Simulation summary

When a hexagonal Re2FeB(11-20) slab in P63/mmc, No. 194 is calculated with DFT (r2SCAN), the γ_surf is 3.34 J/m^2. We ran r2SCAN+rVV10 on a rhombohedral Ca4TeSe3(01-15) slab in R-3m, No. 166 and found that its γ_surf is 0.69 J/m^2. We ran DFT (r2SCAN) on a cubic Zr3Ir4Zn(321) slab in Im-3m, No. 229 and found that its γ_surf is 1.63 J/m^2. When a tetragonal NbFe4Si2(210) slab in P42/mnm, No. 136 is calculated with DFT (r2SCAN), the γ_surf is 2.15 J/m^2. We ran r2SCAN+rVV10 on the (001) surface of Mg2SiSe4 in I-4 and found that its γ_surf is 0.64 J/m^2. When the (21-1) surface of GaTi2TaO8 in P2/c is calculated with DFT (r2SCAN), the γ_surf is 1.20 J/m^2. We ran DFT (r2SCAN) on the (011) face of orthorhombic ZnGa2S4 (zinc thiogallate) in Imma, No. 74 and found that its γ_surf is 0.11 J/m^2. We ran r2SCAN+rVV10 on a monoclinic Tl4SnS4(201) slab in C2/m, No. 12 and found that its γ_surf is 0.30 J/m^2. We ran DFT (r2SCAN) on a 6H-silicon carbide(10-12) slab (remark: may be polar) and found that its γ_surf is 3.60 J/m^2. In the lab, SiC (hexagonal, P63mc) shows a mean surface energy of 3 J/m². We ran DFT (r2SCAN) on the (10-10) surface of Li2O in P-6 and found that its γ_surf is 0.70 J/m^2. We ran DFT (PBEsol) on a hexagonal HfTa2W2B4C3(20-25) slab in P-6m2, No. 187 and found that its γ_surf is 3.42 J/m^2. When the (100) face of monoclinic P3N5 (triphosphorus pentanitride) in P21/c, No. 14 is calculated with DFT (r2SCAN), the γ_surf is 0.73 J/m^2.